Computed values

r²SCAN predicts that Y2Pd5Zn5 (Pmmm) has a worst-axis ρ_0λ of 16.7 ×10⁻¹⁶ Ω m². r²SCAN gives hexagonal NbRuGe (P-62m, #189) a worst-axis ρ_0λ of 29.9 ×10⁻¹⁶ Ω m².